{"compound": "tungsten carbide (WC)", "space_group": "P6̄m2, hexagonal", "system": "WC structure, uniaxial tensile stress along [0001] superimposed on a constant 2 GPa hydrostatic tension, stress and strain measured from the hydrostatically prestressed state", "method": "r²SCAN", "true tensile stress (at 1% tensile strain) [GPa]": 9.06, "true tensile stress (at 2.5% tensile strain) [GPa]": 21.8, "true tensile stress (at 5% tensile strain) [GPa]": 40.8, "true tensile stress (at 7.5% tensile strain) [GPa]": 57.1, "true tensile stress (at 10% tensile strain) [GPa]": 70.8}
{"compound": "aluminum arsenide (AlAs)", "space_group": "F4̄3m, cubic", "system": "tensile axis [100], superimposed isotropic tension held at 2 GPa, remaining stresses relaxed, with the hydrostatically expanded crystal as the stress and strain reference", "method": "r²SCAN", "true tensile stress (at 1% tensile strain) [GPa]": 0.82, "true tensile stress (at 2.5% tensile strain) [GPa]": 2.10, "true tensile stress (at 5% tensile strain) [GPa]": 4.34, "true tensile stress (at 7.5% tensile strain) [GPa]": 6.71, "true tensile stress (at 10% tensile strain) [GPa]": 9.08, "true tensile stress (at 12.5% tensile strain) [GPa]": 11.5}
{"compound": "Mo", "space_group": "Im-3m", "system": "ordered alloy with Zr on 1 of 16 Mo sites, neutral Mo15Zr cell of symmetry Pm-3m, in tension along [100], other stresses relaxed", "method": "PBEsol", "true tensile stress (at 1% tensile strain) [GPa]": 3.60, "true tensile stress (at 2.5% tensile strain) [GPa]": 8.65, "true tensile stress (at 5% tensile strain) [GPa]": 16.2, "true tensile stress (at 7.5% tensile strain) [GPa]": 22.4, "true tensile stress (at 10% tensile strain) [GPa]": 26.6, "true tensile stress (at 11.2% tensile strain) [GPa]": 27.5}
{"compound": "Cu", "space_group": "Fm3̄m, cubic", "system": "ordered alloy formed by replacing 1 out of every 16 Cu atoms with Ag, neutral Cu₁₅Ag cell of space group Im-3m, uniaxial tension along [110], other stress components relaxed", "method": "PBEsol", "true tensile stress (at 10% tensile strain) [GPa]": 4.31}
{"compound": "aluminum nitride (AlN)", "space_group": "F4̄3m, cubic", "system": "[111] tensile deformation with full transverse and shear relaxation", "method": "RPBE", "true tensile stress (at 13.8% tensile strain) [GPa]": 36.0, "true tensile stress (at 15% tensile strain) [GPa]": 35.9, "true tensile stress (at 15.6% tensile strain) [GPa]": 35.1, "true tensile stress (at 16.2% tensile strain) [GPa]": 34.3, "true tensile stress (at 17.5% tensile strain) [GPa]": 32.2}